Simulation summary

At the DFT-PBEsol level, SrZrSb [I4/mmm] shows a heat of formation of -0.74 eV per atom.

At the DFT-r2SCAN level, A15 vanadium-gallium (cell parameters taken from V₃Al) (remark: doubtful) shows a largest atomic spin magnetic moment of 0.441 μB.

According to DFT-r2SCAN, Sr₂AuP [R3m, rhombohedral] has a lowest q = 0 optical phonon frequency ν_opt (minus sign if imaginary) of 56.57 cm⁻¹, a lattice thermal conductivity (κ_xx + κ_yy + κ_zz)/3 at 300 K of 1.199 W/mK, a κ_ph(300 K) perpendicular to the c axis of 1.326 W/mK, a phonon thermal conductivity along the c-axis at 300 K of 0.944 W/mK and an average lattice thermal conductivity of the isotopically pure crystal at 300 K of 1.199 W/mK.

At the AM05 level, YScC [P2/m, monoclinic] shows an electronic density of states near the Fermi level (within about 0.2 eV) of 0.905 states/eV per atom.

According to PET-OMAD-S (machine-learned potential), MgYAg₂ [Fm3̄m, cubic] has a longitudinal sound velocity v_l (polycrystalline) of 3.840 km s⁻¹, an aggregate shear-wave velocity V_S of 1.800 km s⁻¹ and a Debye temperature derived from elastic moduli of 220.6 K.

At the DFT-PBEsol level, Ti2VGe2Si4 [C222] shows a calculated VBM–CBM gap of 0.00 eV.

According to WC, Nb₂ZnC [P6₃/mmc, hexagonal] (remark: doubtful: it includes the strain energy of another functional's geometry) has a heat of formation of -0.42 eV per atom.

At the DFT-r2SCAN level, Sc₃InY₂N₆ [P3m1, trigonal] shows a lowest q = 0 optical phonon frequency ν_opt (minus sign if imaginary) of 81.61 cm⁻¹, a lattice thermal conductivity (κ_xx + κ_yy + κ_zz)/3 at 300 K of 9.309 W/mK, a κ_ph(300 K) perpendicular to the c axis of 10.47 W/mK and an average lattice thermal conductivity of the isotopically pure crystal at 300 K of 9.313 W/mK.